| Formula | Symmetry | Functional | Remark | ΔEf [eV atom⁻¹] |
|---|---|---|---|---|
| Mg4Hg4S7Se | P3m1 | PBEsol+D3(BJ) | doubtful: it includes the strain energy of another functional's geometry | -0.83 |
| double perovskite Ba2CaReO6 | I4/m | HSE | doubtful: it includes the strain energy of another functional's geometry | -2.51 |
| Ag2PbS3 | Cc | GGA-PBEsol | - | -0.09 |
| ordered Zn0.875Hg0.125Se0.875Te0.125 | P3m1 | GGA-PBEsol | - | -0.55 |